Calculated properties

* intermetallic Hf₂ZrNi [#123]: r²SCAN ρ × λ (worst axis) 12.3 ×10⁻¹⁶ Ω m²
* intermetallic BaCoZnGa₂ [#123]: r²SCAN ρ × λ (worst axis) 40.2 ×10⁻¹⁶ Ω m², current spin polarization 40 %
* intermetallic CrNi₆Al [#123]: r²SCAN ρ × λ (worst axis) 18.4 ×10⁻¹⁶ Ω m², current spin polarization 10 %
* Hf3V2Ge3 [P63/mcm]: r²SCAN ρ × λ (worst axis) 48.4 ×10⁻¹⁶ Ω m²
* titanium germanide TiGe [#62]: r²SCAN ρ × λ (worst axis) 45.8 ×10⁻¹⁶ Ω m²
* copper gold silicide CuAu₅Si [#123]: r²SCAN ρ × λ (worst axis) 10.9 ×10⁻¹⁶ Ω m²
* intermetallic SrGa₃Al [#107]: r²SCAN ρ × λ (worst axis) 51.5 ×10⁻¹⁶ Ω m²
* Nb2Ni3Pt3 [R32]: r²SCAN ρ × λ (worst axis) 18.9 ×10⁻¹⁶ Ω m²
* ScCo2Sn2 [Pmmn]: r²SCAN ρ × λ (worst axis) 44.9 ×10⁻¹⁶ Ω m²
* Ir3PtB3 [R-3]: r²SCAN ρ × λ (worst axis) 42.7 ×10⁻¹⁶ Ω m²
* intermetallic SrAu₂Sn₃ [#12]: r²SCAN ρ × λ (worst axis) 36.4 ×10⁻¹⁶ Ω m²
* intermetallic LaMg₂GaSn [#107]: r²SCAN ρ × λ (worst axis) 26.0 ×10⁻¹⁶ Ω m²